First-principles data

At the PBEsol+D3(BJ) level, a neutral Li interstitial in Na2CaZn2O4 (space group C2/m) (27-atom cell, from the pure elements) (remark: doubtful: it includes the strain energy of another functional's geometry) shows a formation energy of 0.02 eV.
At the DFT (PBEsol) level, Fe5CoAl6 (space group Cmmm) shows a magnetization M of 0.26 μB/atom.
At the PBEsol+D3 level, the (010) facet of Bi1 La1 O2 Se1 (space group P2_1/m, #11) (film thickness 6.1 Å) shows an electron affinity χ of 2.14 eV.
According to r2SCAN meta-GGA, C substituting for B (site 1 of 2) in Ga2AlB2As5 (space group Cm) (1 in 12) (remark: doubtful) has a substitution energy E_sub of 2.94 eV.
According to optB88-vdW, the point defect Ga_Ge in Ba1 Ge1 Pt1 Sr1 (space group R3m, #160) (site fraction 1/7) has a substitution energy E_sub of 0.08 eV.
At the HSE06 hybrid DFT level, the point defect Ta_Te in Fr4 O5 Te1 (space group I4, #79) (site fraction 1/4) shows an a-axis length of 9.018 Å, a unit-cell parameter c of 6.455 Å, a mean dopant–neighbour distance over the 5 closest atoms of 1.932 Å and an atomic volume change ΔΩ/Ω_0 of 1.222 %.
According to DFT-LDA, the point defect Sc_W in Mo3 Se8 W1 (space group P-6m2, #187) (site fraction 1/4) (remark: doubtful: it includes the strain energy of another functional's geometry) has a substitution energy E_sub of -0.63 eV.
At the DFT (PBEsol) level, Al2 In2 Mo2 Sc1 (space group Imm2, #44) shows a longitudinal sound speed in the polycrystalline material of 5.775 km/s, a transverse sound velocity v_t of the polycrystalline aggregate of 3.236 km/s and a Debye temperature (elastic) of 409.4 K.